1. La2TaN3O (Immm), neutral nitrogen-site vacancy (next to 2 Ta), pure-element reservoirs, 35-atom supercell: DFT (r2SCAN) formation enthalpy 2.64 eV
2. Mg4In2N (I4_1/amd), (110) slab, thickness t = 6.2 Å: r²SCAN+rVV10 DOS within ~0.2 eV of EF 0.435 states/eV per atom
3. Zn3Al2Zr3N8 (Cm), neutral zirconium-site vacancy (site 2 of 2), 32-atom host supercell: DFT (r2SCAN) average displacement of first-nearest-neighbor atoms away from the defect site 0.244 Å, greatest distance moved by any host atom 0.569 Å
4. HfTiN (P3m1), (11-20) slab, thickness t = 6.2 Å: DFT (r2SCAN) DOS within ~0.2 eV of EF 0.704 states/eV per atom